Calculated properties

Within OFR2, marcasite-type NiSe2 is found to have a calculated E_g of 0.0 eV.

Within PET-MAD-S 1.6 (machine-learned potential), TaRh2Zn (P4/mmm) is found to have a single-crystal elastic constant C44 of 92.70 GPa, a VRH Poisson's ratio of 0.364, a polycrystalline P-wave velocity of 4.594 km/s, a speed of sound (shear waves, polycrystal) of 2.127 km/s and a Debye temperature from elastic constants of 291.8 K.

AgMgZn4 (P-6) was studied in DFT (LDA), where its N(E) within ~0.4 eV of E_F equals 0.208 states/eV per atom.

Hf2WC3 (P-3m1) was studied in LAK, where its N(E) within ~0.2 eV of E_F equals 0.203 states/eV per atom.

VNIBr3 (P-1) was studied in rVV10, where its formation enthalpy equals -0.7 eV/atom.

Sn2ZrS3Te3 (P3m1) was studied in rVV10, where its calculated E_g equals 0.0 eV.

Ti6CO2 (P-31m) was studied in PBEsol+DMFT, where its largest lasting magnetic moment of any d shell in the paramagnetic regime equals 0.136 μB, its maximum equal-time d-shell moment equals 1.593 μB and its quasiparticle mass enhancement 1/Z equals 1.221.

Within r²SCAN+rVV10, BaMgZn (P4/nmm) (on the lattice of BaMgAu) (remark: doubtful: the average over energy may be far from the value at the Fermi level itself, and can even change the other way) is found to have a N(E) within ~0.2 eV of E_F of 0.707 states/eV per atom.

MoPt2Ni (P4/mmm) was studied in PBEsol+SOC, where its N(E) within ~0.2 eV of E_F equals 1.339 states/eV per atom, its max. atomic spin moment m_s equals 0.846 μB and its largest orbital moment magnitude on any atom equals 0.028 μB.

Within DFT (r2SCAN), Ga2Al3P5 (I-4m2) is found to have a calculated minimum direct band gap of 1.911 eV.

Li5PS (P4/mmm) was studied in hybrid DFT (HSE06), where its mean atomic volume equals 14 Å3/atom.

Within MS1, BeAg2GeS4 (I-42m) is found to have a harmonic average of the effective mass of holes over crystal directions of 0.469 m_0.